DFT results

* SrZn2GeSi [I4mm], (100) surface, 8.7 Å film: r²SCAN γ$_{surf}$ 0.87 J m⁻²
* BaMgSnAs$_{2}$(1 0 0) slab [Cmc2$_{1}$], d$_{slab}$ = 6.8 Å: PBEsol γ$_{surf}$ 0.66 J m⁻²
* MgTaGe(1 0 0) slab [P4/nmm], d$_{slab}$ = 11.9 Å: HSE06 (remark: doubtful: it includes the strain energy of another functional's geometry) γ$_{surf}$ 1.78 J m⁻²
* Ti$_{2}$Ni$_{2}$Sn(1 0 0) slab [P4$_{2}$/mnm], d$_{slab}$ = 10.1 Å: LDA (remark: doubtful: it includes the strain energy of another functional's geometry) γ$_{surf}$ 2.24 J m⁻²
* Sr$_{8}$MgIn$_{2}$(0 0 1) slab [Immm], d$_{slab}$ = 16.1 Å: PBEsol γ$_{surf}$ 0.50 J m⁻²
* Ti2NbIn [Fm-3m], (110) surface, 4.6 Å film: LDA (remark: doubtful: it includes the strain energy of another functional's geometry) γ$_{surf}$ 2.03 J m⁻²
* PtAu [Cmmm], (100) surface, 9.7 Å film: EAM (force field) γ$_{surf}$ 1.63 J m⁻²
* Y$_{2}$Co$_{2}$Zn(1 0 0) slab [Immm], d$_{slab}$ = 8.1 Å: N12 (remark: doubtful: it includes the strain energy of another functional's geometry) γ$_{surf}$ 1.53 J m⁻²
* Ca3Mg2Ag [P4/mmm], (110) surface, 7.9 Å film: r2SCAN+D3(BJ) γ$_{surf}$ 0.76 J m⁻²
* TiRuFeGe(1 1 0) slab [F-43m], d$_{slab}$ = 4.2 Å: PBEsol (remark: doubtful) γ$_{surf}$ 2.32 J m⁻²
* MgTiO$_{3}$(0 1 0) slab [P-1], d$_{slab}$ = 9.7 Å: SevenNet-l3i5 (machine-learned potential) γ$_{surf}$ 1.00 J m⁻²
* BeHg$_{2}$Te$_{3}$(1 0 0) slab [Cmc2$_{1}$], d$_{slab}$ = 13.1 Å: HISS (remark: doubtful: it includes the strain energy of another functional's geometry) γ$_{surf}$ 0.16 J m⁻²
* YScIrNi [F-43m], (110) surface, 4.6 Å film: HSE06 (remark: doubtful: it includes the strain energy of another functional's geometry) γ$_{surf}$ 1.21 J m⁻²
* MoZnInF$_{6}$(11-20) slab [P312], d$_{slab}$ = 8.2 Å: r²SCAN γ$_{surf}$ 0.53 J m⁻²
* wolframite-type FeVO$_{4}$(0 0 1) slab [P2/c], d$_{slab}$ = 9.5 Å: PBEsol+U (remark: not the ground state; doubtful: it includes the strain energy of another functional's geometry) γ$_{surf}$ 1.24 J m⁻²
* Pd$_{5}$Au(0 1 0) slab [C2/m], d$_{slab}$ = 8.3 Å: HSE06 (remark: doubtful: it includes the strain energy of another functional's geometry) γ$_{surf}$ 1.50 J m⁻²
* KGdTe$_{2}$(10-10) slab [R-3m], d$_{slab}$ = 7.7 Å: SevenNet-0+D3(BJ) (machine-learned potential) γ$_{surf}$ 0.76 J m⁻²
* Ni3GeSe4 [I-42m], (100) surface, 5.4 Å film: HSE06 (remark: doubtful: it includes the strain energy of another functional's geometry) γ$_{surf}$ 0.27 J m⁻²
* Mn$_{6}$Co$_{5}$Pt(0 0 1) slab [Immm], d$_{slab}$ = 6.1 Å: HISS (remark: doubtful: it includes the strain energy of another functional's geometry) γ$_{surf}$ 1.04 J m⁻²
* Ag$_{5}$Cu$_{4}$(0 1 0) slab [Fmm2], d$_{slab}$ = 11.8 Å: HSE12 (remark: doubtful: it includes the strain energy of another functional's geometry) γ$_{surf}$ 0.93 J m⁻²
* BaSrPt [F-43m], (110) surface, 21.0 Å film: sX-LDA (remark: doubtful: it includes the strain energy of another functional's geometry) γ$_{surf}$ 0.46 J m⁻²
* ordered Cd$_{0.4}$Hg$_{0.6}$S$_{0.4}$Te$_{0.6}$(11-20) slab [R3m], d$_{slab}$ = 8.8 Å: PBEsol γ$_{surf}$ 0.17 J m⁻²
* Li$_{2}$HgSiSe$_{4}$(1 0 0) slab [I-42m], d$_{slab}$ = 14.3 Å: r2SCAN+rVV10 (remark: doubtful: it includes the strain energy of another functional's geometry) γ$_{surf}$ 0.58 J m⁻²
* PtTe$_{5}$(1 0 0) slab [P2/m], d$_{slab}$ = 20.4 Å: r²SCAN γ$_{surf}$ 0.25 J m⁻²
* CoPd(10-11) slab [R-3m], d$_{slab}$ = 9.1 Å: GAM (remark: doubtful: it includes the strain energy of another functional's geometry) γ$_{surf}$ 1.36 J m⁻²
* Ta$_{6}$Nb(11-20) slab [R-3], d$_{slab}$ = 12.3 Å: vdW-DF (remark: doubtful: it includes the strain energy of another functional's geometry) γ$_{surf}$ 2.65 J m⁻²
* RuRh2 [I4/mmm], (001) surface, 5.7 Å film: r2SCAN+SOC γ$_{surf}$ 2.46 J m⁻²
* Mn$_{2}$Hg$_{5}$(1 0 0) slab [P4/mbm], d$_{slab}$ = 9.7 Å: HSE06 (remark: doubtful: it includes the strain energy of another functional's geometry) γ$_{surf}$ 0.50 J m⁻²
* LaRhSb$_{2}$(1 0 0) slab [P4/nmm], d$_{slab}$ = 13.1 Å: r²SCAN γ$_{surf}$ 0.78 J m⁻²
* CdZnSSe [Pmn21], (100) surface, 8.1 Å film: HISS (remark: doubtful: it includes the strain energy of another functional's geometry) γ$_{surf}$ 0.38 J m⁻²
* Mg3Au2Zn4 [C2/m], (010) surface, 8.5 Å film: r²SCAN γ$_{surf}$ 1.04 J m⁻²
* Bi(0001) slab [P6$_{3}$/mmc], d$_{slab}$ = 10.4 Å: PBEsol γ$_{surf}$ 0.26 J m⁻²; vs measured: Bi (phase not stated): mean surface energy 0.55 J/m² (523 K, approximate value)